Task: estimate the r2SCAN+rVV10 result for a vacuum-separated HfO2 (010) slab containing 6 cation planes and constructed from the non-centrosymmetric orthorhombic structure (space group Pca2_1) (polar axis ∥ c, 1 (3 O → 2 N)/26 Å² per face) (remark: not checked against measurements; the k-mesh can miss a band edge).
Answer: IP (average of both sides) 6.59 eV, electron affinity averaged over both surfaces 3.28 eV and theoretical band-gap energy (counting any surface states) 3.32 eV

Task: estimate the HSE06 on r2SCAN+rVV10 geometries result for a free-standing (001) film of 6 cation layers cut from polar orthorhombic (Pca21) ZrO2 (polar axis c, with 2 × (F⁻ added on the positive face and O replaced by F on the negative face) per 27 Å² cell, faces named by its polarization as cut) (remark: not checked against measurements; the film left that phase as it relaxed, and what it became depends on the search; the k-mesh can miss a band edge).
Answer: ionisation energy of the positively polarised face 8.37 eV, ionization potential (IP) of the negative polar face 8.37 eV, χ (P⁺ surface) 3.13 eV, EA of the negatively polarized surface 3.13 eV and theoretical band-gap energy (counting any surface states) 5.24 eV

Task: estimate the HSE06 on r2SCAN+rVV10 geometries result for a vacuum-separated Hf0.5Zr0.5O2 (010) slab containing 6 cation layers and constructed from the monoclinic structure (space group P21/c) (alternately stacked Hf and Zr planes, NH replacing O at a coverage of 2 per 27 Å² cell on each face) (remark: not checked against measurements; sensitive to the arrangement of H; the k-mesh can miss a band edge).
Answer: IP (average of both sides) 6.25 eV, electron affinity averaged over both surfaces 1.40 eV and theoretical band-gap energy (counting any surface states) 4.85 eV